DFT results

| Crystal | Space group | System | Method | Average electron effective mass [m_0] |
|---|---|---|---|---|
| Y4C3 | I-43d, No. 220 | at 1.5 GPa | mTASK | 0.24 |